Simulation summary

crystal, case, theory, remark, result
C on O's site in a stack of monoclinic HfO2(010) between TiN(001) electrodes with 7.5 more O per nm², "1.0 Å from the electrode's outer plane at interface 1, at a site bonded to 1 Hf + 1 Ti, 9.4×10¹³ per cm²", LAK, one site in one model; the defect moves or rebonds away from this site; not checked against measurements, energy to form the defect with electrons exchanged at the electrode Fermi level and atoms with graphite and free O2 molecules 5.92 eV
substitutional F at the O site in an amorphous SiO2 stack between Mo(110) electrodes with 1.8 extra O/nm², "3.2 Å from the electrode's outer plane at interface 1, in the amorphous SiO2, at a site bonded to 2 Mo + 1 Si, 8.9×10¹³ per cm²", HSE06 hybrid DFT, one site in one model; the defect moves or rebonds away from this site; includes another atom's leaving its site; includes a wider rearrangement of the stack; not checked against measurements, "E_form (EF = electrode Fermi level, μ referenced to molecular F2 and O2) -0.19 eV"